At the r2SCAN shifted to the HSE06 gap level, Na2Cu2ThS4 (space group C2/m) shows a refractive index n for 589 nm light polarised almost normal to the a–b plane of 2.42, a RI at 589 nm (along b) of 2.60 and an index of refraction at 589 nm along a principal axis tilted 4° from a of 2.72.
At the r2SCAN+rVV10 shifted to the HSE06 gap level, Ba2MgAsP (space group Cmc21) shows a computed onset–gap separation (E_onset − E_gap) of 0.23 eV, a direct absorption onset at α = 10 μm⁻¹ of 2.33 eV, an absorption coefficient at 589 nm from direct transitions of 4.6 per μm and a theoretical maximum power conversion efficiency of a 0.5 μm thick solar cell from direct absorption of 23.2 %.
According to r2SCAN meta-GGA, Sr2Ir3PdSi4 (space group P-4m2) has a mean atomic volume of 18 Å³/atom.
According to r2SCAN meta-GGA, Sr₂PtScO₆ (space group C2/m, no. 12) has a volume magnetization μ0M of 0.091 T and a DOS spin polarization at EF of -80 %.
At the r2SCAN+U level, RbBe₂CrF₈ (space group R3̄, no. 148) shows a volume magnetization μ0M of 0.22 T.
At the r2SCAN meta-GGA level, NaNb₂O₄(PO₄) (space group P2₁2₁2₁, no. 19) shows a computed min. direct gap of 3.08 eV.
At the r2SCAN meta-GGA level, CaCoBN (space group P4/nmm, no. 129) shows a Co 3d orbital occupancy per atom of 7.8, a normalized first moment of the occupied Co 3d projected density of states about EF of -2.39 eV, a B 2p orbital occupancy per atom of 2.3, a normalized first moment of the occupied B 2p projected density of states about EF of -4.54 eV, a N 2p orbital occupancy per atom of 4.4 and a normalized first moment of the occupied N 2p projected density of states about EF of -3.83 eV.
According to HSE06 hybrid DFT, Gd₄TiO₄Te₄ (space group C2/m, no. 12) has a computed band-gap energy of 0.1 eV.
According to r2SCAN meta-GGA, Pt₂Bi (space group C2/m, no. 12) has a ħω_p (intraband, unscreened) of 4.92 eV, a lowest bare plasma energy over all polarisations of 4.22 eV, a lowest volume plasmon energy Ep of 11.69 eV, a −ε1/ε2 at 633 nm of 0.36, a total solar absorptance of an opaque surface of 35 % and a T_vis of a 10 nm film of 22 %.
At the r2SCAN meta-GGA level, YRh₂Ga (space group Fm3̄m, no. 225) shows an optical dielectric constant (real part, 633 nm) of -3.8 and an imaginary relative permittivity (2nk) at 633 nm of 12.
At the r2SCAN with spin–orbit coupling level, LiPF₆ (space group R3̄, no. 148) shows a valence-band spin splitting of 0.00 meV, a valence-band spin-splitting coefficient α of 0.00 eV Å, a SOC-induced conduction-band spin splitting of 0.00 meV and a spin-splitting coefficient α for conduction electrons of 0.00 eV Å.
According to r2SCAN+rVV10, Ho(C₂O₄)F·4H₂O (space group C2/c, no. 15) has a VB1–VB2 splitting of 0.00 eV.
According to r2SCAN+rVV10, luzonite-type In3GaAs4 (space group P-43m) has an electron density-of-states effective mass of 0.022 m₀, an effective density of states in the conduction band at 300 K of 8.3e+16 per cm³, a ΔE to next CB of 1.44 eV, an effective hole mass of 0.45 m₀, a density of states effective mass of holes of 1.5 m₀ and a hole effective density of states (Nv) at 300 K of 4.6e+19 per cm³.
According to r2SCAN+rVV10, Rb₂Tl₃GaBr₆ (space group C2/m, no. 12) has a conduction-band effective mass along b of 0.35 m₀, a me*[001] of 0.37 m₀ and a me* (⊥ bc) of 2.1 m₀.
At the r2SCAN meta-GGA level, LaAs₃ (space group C2/m, no. 12) shows a (ρλ)_max (worst transport axis) of 126 ×10⁻¹⁶ Ω m².
At the r2SCAN meta-GGA level, VNi4Pt (space group P21/m) shows a mean V Bader volume of 9.0 Å³, a mean Ni Bader volume of 11.0 Å³ and a mean Pt Bader volume of 17.0 Å³.
According to r2SCAN meta-GGA, Cs₂CdZnF₆ (space group Fm3̄m, no. 225) has a mean Cs Bader volume of 29.2 Å³, a mean Cd Bader volume of 14.1 Å³, a mean Zn Bader volume of 8.8 Å³ and a mean F Bader volume of 13.6 Å³.
At the r2SCAN+rVV10 level, Pd(NO3)2·2H2O (space group P21/c) shows a nitrogen electric field gradient (Vzz) of 1.49 ×10²¹ V/m², an EFG asymmetry parameter η at the N site of 0.52, a N NQCC (absolute value) of 0.736 MHz and a N NQR frequency ν_NQR (highest line) of 0.647 MHz.
According to r2SCAN+rVV10, PbHgGa₂I₈ (space group C2/m, no. 12) has a VBM-referenced center of mass of the occupied Ga 4s partial DOS of -7.22 eV, a Ga 4p orbital occupancy per atom of 1.8, an I 5p orbital occupancy per atom of 5.2 and a VBM-referenced center of mass of the occupied I 5p partial DOS of -1.87 eV.
At the r2SCAN+rVV10 level, BaAgTeF (space group P4/nmm, no. 129) shows a heat of formation of -2.2 eV/atom.
According to r2SCAN+rVV10, C14H11N3O2 (space group P-1) has an elastic tensor component C45 of 0.8 GPa, an elastic tensor component C46 of -0.3 GPa and an elastic tensor component C56 of 2.5 GPa.
According to r2SCAN+rVV10, Y4AlTe3 (space group Cmmm) has a K0 of 60 GPa.
According to r2SCAN meta-GGA, BaSr₂ (space group Cmcm, no. 63) has a K0 of 11 GPa.
According to r2SCAN+U, Bi₂ZnMnO₆ (space group P4mm, no. 99) has a magnitude of ms(Mn) with SOC of 2.43 μB.